Calculated properties

## BiAsTe3 (space group R-3m), random alloy
r2SCAN+rVV10 results
mean nearest neighbour distances (Bi–Te): 3.14 Å
mean nearest neighbour distances (As–Te): 2.99 Å

## In2.167Sc3.833WO12 (space group R-3), random solid solution
DFT (r2SCAN) results
mean nearest neighbour distances (In–O): 2.19 Å
mean nearest neighbour distances (Sc–O): 2.14 Å

## Fe0.25Mo0.75 (space group Im-3m), random solid solution
DFT (r2SCAN) results
mean nearest neighbour distances (Fe–Fe): 2.63 Å
mean nearest neighbour distances (Fe–Mo): 2.68 Å
mean nearest neighbour distances (Mo–Mo): 2.69 Å

## Pb0.5Rh0.5O2 (space group P4_2/mnm), random solid solution
DFT (r2SCAN) results
mean nearest neighbour distances (Pb–O): 2.16 Å
mean nearest neighbour distances (Rh–O): 2.00 Å

## V3Si0.75Sn0.25 (space group Pm-3n), random alloy
DFT (r2SCAN) results
mean nearest neighbour distances (V–Si): 2.62 Å
mean nearest neighbour distances (V–Sn): 2.75 Å

## NiFeGeO4 (space group Fd-3m), random solid solution
r2SCAN+U results
mean nearest neighbour distances (Ni–O): 2.08 Å
mean nearest neighbour distances (Fe–O): 2.12 Å

## Cu0.5Ag0.5AlS2 (space group I-42d), random alloy
DFT (r2SCAN) results
mean nearest neighbour distances (Cu–S): 2.34 Å
mean nearest neighbour distances (Ag–S): 2.53 Å

## AgGa0.633In0.367O2 (space group R-3m), random alloy
DFT (r2SCAN) results
mean nearest neighbour distances (Ga–O): 2.01 Å
mean nearest neighbour distances (In–O): 2.16 Å

## ZnSe0.929O0.071 (space group P63mc), random alloy
DFT (r2SCAN) results
mean nearest neighbour distances (Zn–Se): 2.45 Å
mean nearest neighbour distances (Zn–O): 2.07 Å

## BaFeIrP2 (space group I4/mmm), random solid solution
DFT (r2SCAN) results
mean nearest neighbour distances (Fe–P): 2.26 Å
mean nearest neighbour distances (Ir–P): 2.33 Å

## Ni0.762Co0.238Si2 (space group Fm-3m), random solid solution
DFT (r2SCAN) results
mean nearest neighbour distances (Ni–Si): 2.32 Å
mean nearest neighbour distances (Co–Si): 2.30 Å

## Y6W0.25Te0.75O12 (space group R-3), random alloy
DFT (r2SCAN) results
mean nearest neighbour distances (W–O): 1.94 Å
mean nearest neighbour distances (Te–O): 1.95 Å

## Ti2GaC0.5N0.5 (space group P63/mmc), random alloy
DFT (r2SCAN) results
mean nearest neighbour distances (Ti–C): 2.10 Å
mean nearest neighbour distances (Ti–N): 2.08 Å

## Ir0.254Al0.746 (space group Fm-3m), random alloy
DFT (r2SCAN) results
mean nearest neighbour distances (Ir–Ir): 2.97 Å
mean nearest neighbour distances (Ir–Al): 2.67 Å
mean nearest neighbour distances (Al–Al): 2.80 Å

## Cu0.75Ag0.25GaTe2 (space group I-42d), random alloy
r2SCAN+rVV10 results
mean nearest neighbour distances (Cu–Te): 2.56 Å
mean nearest neighbour distances (Ag–Te): 2.73 Å

## SrGaAl3O7 (space group C2/c), random solid solution
DFT (r2SCAN) results
mean nearest neighbour distances (Ga–O): 1.84 Å
mean nearest neighbour distances (Al–O): 1.76 Å

## InAs0.244Sb0.756 (space group F-43m), random alloy
r2SCAN+rVV10 results
mean nearest neighbour distances (In–As): 2.67 Å
mean nearest neighbour distances (In–Sb): 2.81 Å

## MgTeSe (75.6% Se) (space group F-43m), random solid solution
r2SCAN+rVV10 results
mean nearest neighbour distances (Mg–Te): 2.75 Å
mean nearest neighbour distances (Mg–Se): 2.58 Å

## La0.25Y0.75VO3 (space group P2_1/c), random solid solution
r2SCAN+U results
mean nearest neighbour distances (La–O): 2.54 Å
mean nearest neighbour distances (Y–O): 2.44 Å

## MnIr0.75Pd0.25 (space group P4/mmm), random solid solution
DFT (r2SCAN) results
mean nearest neighbour distances (Mn–Ir): 2.66 Å
mean nearest neighbour distances (Mn–Pd): 2.68 Å
mean nearest neighbour distances (Ir–Ir): 2.75 Å
mean nearest neighbour distances (Ir–Pd): 2.78 Å
mean nearest neighbour distances (Pd–Pd): 2.77 Å

## LaCu0.875Al0.125O3 (space group R-3c), random solid solution
DFT (r2SCAN) results
mean nearest neighbour distances (Cu–O): 1.95 Å
mean nearest neighbour distances (Al–O): 1.91 Å

## Cu2CdSi0.125Ge0.875S4 (space group Pmn21), random alloy
DFT (r2SCAN) results
mean nearest neighbour distances (Si–S): 2.15 Å
mean nearest neighbour distances (Ge–S): 2.25 Å

## Co2Mn0.5Zr0.5Sn (space group Fm-3m), random solid solution
DFT (r2SCAN) results
mean nearest neighbour distances (Co–Mn): 2.63 Å
mean nearest neighbour distances (Co–Zr): 2.67 Å

## Mg2.625Sn0.375N2 (space group Ia-3), random solid solution
DFT (r2SCAN) results
mean nearest neighbour distances (Mg–N): 2.17 Å
mean nearest neighbour distances (Sn–N): 2.37 Å

## GeTeSe (6.7% Se) (space group R3m), random solid solution
r2SCAN+rVV10 results
mean nearest neighbour distances (Ge–Te): 2.81 Å
mean nearest neighbour distances (Ge–Se): 2.62 Å

## Hf0.75Sc0.25Ge2 (space group Cmcm), random solid solution
DFT (r2SCAN) results
mean nearest neighbour distances (Hf–Ge): 2.88 Å
mean nearest neighbour distances (Sc–Ge): 2.88 Å

## LaY0.25In0.75O3 (space group Pnma), random solid solution
DFT (r2SCAN) results
mean nearest neighbour distances (Y–O): 2.24 Å
mean nearest neighbour distances (In–O): 2.18 Å

## Zn0.733Cr0.267Te (space group F-43m), random solid solution
r2SCAN+rVV10 results
mean nearest neighbour distances (Zn–Te): 2.64 Å
mean nearest neighbour distances (Cr–Te): 2.69 Å

## SrZr0.375Sn0.625O3 (space group Pnma), random solid solution
DFT (r2SCAN) results
mean nearest neighbour distances (Zr–O): 2.09 Å
mean nearest neighbour distances (Sn–O): 2.07 Å

## InGaSe (75% In) (space group P-6m2), random solid solution
r2SCAN+rVV10 results
mean nearest neighbour distances (In–In): 2.77 Å
mean nearest neighbour distances (In–Ga): 2.63 Å
mean nearest neighbour distances (In–Se): 2.64 Å
mean nearest neighbour distances (Ga–Ga): 2.48 Å
mean nearest neighbour distances (Ga–Se): 2.47 Å

## Hf0.733Zr0.267S3 (space group P2_1/m), random solid solution
r2SCAN+rVV10 results
mean nearest neighbour distances (Hf–S): 2.62 Å
mean nearest neighbour distances (Zr–S): 2.64 Å

## CuIn0.9Al0.1Te2 (space group I-42d), random solid solution
r2SCAN+rVV10 results
mean nearest neighbour distances (In–Te): 2.81 Å
mean nearest neighbour distances (Al–Te): 2.65 Å